formula, system, method, remark, result
"In2O3:Bi (Ia-3, [Bi] = 9.5×10²⁰ cm⁻³, 3.12% of In sites)", "charge-neutral periodic doping, site bonded to 6 oxygen atoms, cell fixed to the undoped r2SCAN lattice, dopant site symmetry -3, no spin-orbit interaction", r²SCAN, "not checked against measurements; another form is close in energy, and other methods may prefer it", theoretical mean energy of the impurity band in the gap (above the valence band edge) 0.98 eV; theoretical bottom of the impurity band in the gap (above the valence band edge) 0.72 eV; theoretical top of the impurity band in the gap (above the valence band edge) 1.03 eV; filling of the impurity band in the gap 100 %; share on Bi of the impurity band in the gap 24 %; share on Bi's neighbors of the impurity band in the gap 58 %
"Sn-substituted InP (F-43m, P-site dopant fraction 6.25%, dopant concentration 1.2×10²¹ cm⁻³)", "without spin-orbit coupling, r2SCAN+rVV10 cell size and shape kept as before doping, periodically spaced neutral dopants", r²SCAN, not checked against measurements; its carriers are neither clearly free nor bound; the valence band edge is ill-defined, theoretical mean energy of the impurity band in the gap (above the valence band edge) 0.15 eV; theoretical bottom of the impurity band in the gap (above the valence band edge) -0.10 eV; theoretical top of the impurity band in the gap (above the valence band edge) 0.42 eV; filling of the impurity band in the gap 59 %; share on Sn of the impurity band in the gap 23 %; share on Sn's neighbors of the impurity band in the gap 20 %
MgZnO2 (Pmc21) with 12.5% of the Zn sites occupied by Si (2.6×10²¹ cm⁻³), "chemically ordered alloy, supercell of neutral dopants, lattice constants from undoped r2SCAN, m dopant site, SOC not included", LAK on r2SCAN geometries, not checked against measurements; the host is distorted throughout the cell; the valence band edge is ill-defined, theoretical mean energy of the impurity band in the gap (above the valence band edge) 2.32 eV; theoretical bottom of the impurity band in the gap (above the valence band edge) 1.73 eV; theoretical top of the impurity band in the gap (above the valence band edge) 2.50 eV; filling of the impurity band in the gap 100 %; share on Si of the impurity band in the gap 2 %; share on Si's neighbors of the impurity band in the gap 2 %
"Si-substituted AlP (F-43m, P-site dopant fraction 6.25%, dopant concentration 1.5×10²¹ cm⁻³)", "neutral dopants in a periodic supercell, undoped r2SCAN lattice parameters, without SOC", TASK on r2SCAN geometries, not checked against measurements; its carriers are neither clearly free nor bound; the valence band edge is ill-defined, theoretical mean energy of the impurity band in the gap (above the valence band edge) 0.17 eV; theoretical bottom of the impurity band in the gap (above the valence band edge) -0.15 eV; theoretical top of the impurity band in the gap (above the valence band edge) 0.45 eV; filling of the impurity band in the gap 76 %; share on Si of the impurity band in the gap 24 %; share on Si's neighbors of the impurity band in the gap 17 %
Zn2SnO4 (P4122) with Sb on 12.5% of the Zn sites (3.1×10²¹ cm⁻³), "periodic array of neutral dopants, site beside 4 O, at the undoped r2SCAN lattice, site symmetry 2, no spin-orbit coupling", HSE06 on r2SCAN geometries, not checked against measurements; its carriers are neither clearly free nor bound, theoretical mean energy of the impurity band in the gap (above the valence band edge) 1.50 eV; theoretical bottom of the impurity band in the gap (above the valence band edge) 0.56 eV; theoretical top of the impurity band in the gap (above the valence band edge) 1.80 eV; filling of the impurity band in the gap 100 %; share on Sb of the impurity band in the gap 32 %; share on Sb's neighbors of the impurity band in the gap 49 %
InGaZnO4 (space group R3m) doped with 1.4×10²¹ cm⁻³ Sb on 11.1% of the Zn sites, "gallium and zinc occupying different crystal layers, neutral dopant superlattice, r2SCAN cell parameters of the undoped host, site symmetry m (C_s), SOC excluded", LAK on r2SCAN geometries, "not checked against measurements; another form is close in energy, and other methods may prefer it", theoretical mean energy of the impurity band in the gap (above the valence band edge) 1.43 eV; theoretical bottom of the impurity band in the gap (above the valence band edge) 1.06 eV; theoretical top of the impurity band in the gap (above the valence band edge) 1.51 eV; filling of the impurity band in the gap 100 %; share on Sb of the impurity band in the gap 30 %; share on Sb's neighbors of the impurity band in the gap 48 %
SiGe (F-43m) with O on 1.56% of the Ge sites (3.7×10²⁰ cm⁻³), "ordered alloy, periodic array of neutral dopants, at the undoped r2SCAN lattice, site symmetry mm2, no spin-orbit coupling", LAK on r2SCAN geometries, not checked against measurements, theoretical mean energy of the impurity band in the gap (above the valence band edge) 0.63 eV; theoretical bottom of the impurity band in the gap (above the valence band edge) 0.45 eV; theoretical top of the impurity band in the gap (above the valence band edge) 0.84 eV; filling of the impurity band in the gap 0.0 %; share on O of the impurity band in the gap 2 %; share on O's neighbors of the impurity band in the gap 43 %
P42/mnm phase of SnO2 in which iodine substitutes for 1.04% of the oxygen atoms (5.7×10²⁰ dopants per cm³), "neutral-dopant supercell, cell held at the pristine r2SCAN lattice, mirror-only site symmetry, spin-orbit coupling omitted", TASK on r2SCAN geometries, "not checked against measurements; another form is close in energy, and other methods may prefer it", theoretical mean energy of the impurity band in the gap (above the valence band edge) 0.14 eV; theoretical bottom of the impurity band in the gap (above the valence band edge) 0.05 eV; theoretical top of the impurity band in the gap (above the valence band edge) 0.30 eV; filling of the impurity band in the gap 100 %; share on I of the impurity band in the gap 26 %; share on I's neighbors of the impurity band in the gap 4 %